First-principles data

PBEsol predicts that Sc4Hf3TaN8 (R-3m) has an electronic DOS in a window of about ±0.4 eV centered on the Fermi energy of 0.255 states/eV per atom. PBEsol predicts that Se substituting for S (next to 2 Nb and 1 W) in a sheet of NbWSnS6 (1 in 30) has a workfunction of 5.81 eV.